First-principles data

* ThPd (No. 62): r²SCAN spin polarization of the current (negative for minority spin) 0.0 %, lowest Drude plasma frequency in any crystal direction 3.19 eV, maximum plasma frequency over all directions 3.87 eV, resistivity scaling figure of merit ρ_0 × λ 16.1 10⁻¹⁶ Ω m², best-axis ρλ product 13.6 10⁻¹⁶ Ω m², worst-axis ρλ product 18.0 10⁻¹⁶ Ω m²